Simulation summary

- Co at the Σ5(001) twist GB in fcc Cu, dopant on Cu site, 1.56 dopant atoms/nm²: DFT-LDA Co solute magnetic moment 1.38 μ_B
- Co substituting for Si at the (101) twin boundary in C54 TiSi2, 2.49 solute atoms per nm², with a the shortest axis and c the longest: DFT (r2SCAN) (remark: the functionals differ on the solute's moment) Co solute magnetic moment 1.56 μ_B